Simulation summary

formula  theory  remark  result
ErPt₂ on a 6H-SiC (0001) substrate  r2SCAN with HSE06 band edges  this method failed its lab check; 4f levels left out  electron barrier 1.35 eV; hole barrier 1.56 eV
Pm-3m TmIn3(110) on P21/c Sr2B2O5(001)  r2SCAN+rVV10 with HSE06 band edges  this method failed a lab check: a barrier's change between two metals on one substrate; 4f levels left out  electron barrier 0.80 eV; hole barrier 5.36 eV
ML GaS/Ru (10-11) interface  r2SCAN+rVV10 with HSE06 band edges  this method failed a lab check: a barrier's change between two contacts, against spectra  electron barrier 0.861 eV; hole barrier 2.413 eV
VN (100) [Fm-3m]/Al₅C₃N (0001) [P6₃/mmc] contact  r2SCAN+rVV10 with HSE06 band edges  this method failed a lab check: a barrier's change between two metals on one substrate  electron barrier 0.87 eV; hole barrier 1.43 eV
Y3Si5 on CdSe(0001)  r2SCAN with HSE06 band edges  this method failed a lab check: a barrier's change between two contacts on one III–V crystal; this method failed a lab check: a barrier's change between two nitrides or other such compounds on Si or Ge  electron barrier 0.33 eV; hole barrier 1.08 eV
Pt2Sn3 on Si(110)  r2SCAN with HSE06 band edges  this method failed its lab check  electron barrier 0.64 eV; hole barrier 0.47 eV
Pd (001) on top of ZrSiO₄ (101)  r2SCAN+rVV10 with HSE06 band edges  -  electron barrier 3.55 eV
V₃Ge on an AlGaAs₂ (001) substrate  r2SCAN with HSE06 band edges  this method failed its lab check  electron barrier 0.91 eV; hole barrier 0.83 eV
RuAl (100) [Pm-3m]/Cu₃VSe₄ (100) [P-43m] contact  r2SCAN+rVV10 with HSE06 band edges  this method failed a lab check: a barrier's change between two metals on one substrate  electron barrier 0.97 eV; hole barrier 0.73 eV
Pt₂B (10-10) [P6₃/mmc]/PbTiO₃ (100) [Pm-3m] contact  r2SCAN+rVV10 with HSE06 band edges  this method failed a lab check: a barrier's change between two metals on one substrate  electron barrier 1.09 eV; hole barrier 1.62 eV
FeCo₂Al on an AlN (000-1) substrate  r2SCAN with HSE06 band edges  this method failed its lab check  electron barrier 2.91 eV; hole barrier 2.69 eV
Pd₂B on a GaN (10-10) substrate  r2SCAN with HSE06 band edges  this method failed its lab check  electron barrier 0.75 eV; hole barrier 2.41 eV